Simulation summary

Calculations on an ultrathin sheet of Ge1 O8 Pb3 Zn4 with AM05 (remark: doubtful) yield an ionization potential (IP) of 3.7 eV.
With LDA, we obtain for CaP3 (C2/m) a calculated Eg of 0.0 eV.
With LDA, we obtain for an ultrathin sheet of Bi1 Sb1 Sn1 Te4 (R3m, No. 160) (2-layer) (remark: doubtful) an electron affinity of 4.5 eV.
Calculations on the (010) surface of GaAl2N3 (Imm2) (18.7 Å film) with PBEsol yield a surface energy of 2.4 J/m².
Calculations on PtAu3 (C2/m) with EAM (force field) yield a cell volume per atom of 17 Å^3/atom.
Calculations on the (100) facet of C54 TiSi₂ (film thickness 3.6 Å) with PBEsol yield a surface energy of 2.2 J/m².
Calculations on the (112̄0) facet of rhombohedral Bi (film thickness 13.8 Å) with RPBE yield an electronic density of states near the Fermi level (within about 0.2 eV) of 0.261 states/eV per atom.
Calculations on the (110) facet of MgAgAs-type YAuPb (film thickness 9.5 Å) with PBEsol yield a calculated Eg of 0.0 eV.
Calculations on N_{O} in hexagonal LiO (P6₃/mmc, No. 194) (1-in-16 replacement) with PBEsol (remark: doubtful: it includes the strain energy of another functional's geometry) yield a substitution energy E_sub of 3.3 eV.
Calculations on Yᵢ⁰ in B1 YAs (supercell size: 32 atoms) with LDA yield an electronic density of states near the Fermi level (within about 0.4 eV) of 0.214 states/eV per atom.
With PBEsol, we obtain for Nb1 O8 Ti1 V2 (Pmmm, No. 47) a net magnetic moment μ of 0.2 μB per atom.
With PBE, we obtain for Fᵢ⁰ in Ge2 Sn1 (P3m1, No. 156) (Ge-rich limit, 24-atom supercell) a formation energy of -2.0 eV.
Calculations on v_{Ga}⁰ (site 3 of 3) in Al1 Ga3 In2 P6 (P3m1, No. 156) (36-atom supercell, referenced to the pure elements) with BLYP (remark: doubtful: it includes the strain energy of another functional's geometry) yield a formation energy of 3.5 eV.
With rigid-ion Morse (force field), we obtain for SnGeSi2O8 (P1) a G_Hill of 18.60 GPa, an E_VRH of 16.86 GPa and a highest Gamma-point phonon wavenumber of the calculated cell of 1062 cm-1.
Calculations on the (10-10) surface of PtAu (R-3m) (4.1 Å film) with r2SCAN yield an E_vac − EF of 5.6 eV.
Calculations on the (110) facet of ordered Zr₀.₅Ti₀.₅O₂ (Pmc2₁, No. 26) (film thickness 7.2 Å) with PBE yield a mean nearest-neighbor separation of 1.884 Å, a distance between the top and bottom atomic planes of the slab of 5.902 Å and a shortest interatomic distance of 1.796 Å.